Calculated properties

crystal & system & theory & remark & result \\
\hline
bare (0001)-oriented cobalt surface & I atom (bonded to Si, and to 2 Co of the surface; one of 2 alike) of intact adsorbed SiH2I2, coverage 1.19 per nm² & r2SCAN+rVV10 & at best metastable, as a reacted form is lower & I–Si bond length 2.53 Å; shortest I–Co bond length to the surface 2.68 Å; I-Co bond length to surface (max) 2.79 Å; height relative to the topmost heavy atom of the surface before adsorption 2.5 Å \\
(NH$_2$ + H)/Si(100)-(2×1) (one pair per dimer, all NH$_2$ on one side of the row) & I atom (bonded to Si) of intact adsorbed SiH2I2, coverage 0.85 per nm² & r2SCAN+rVV10 & at best metastable, as a reacted form is lower & I–Si bond length 2.50 Å; height relative to the topmost heavy atom of the surface before adsorption 2.2 Å \\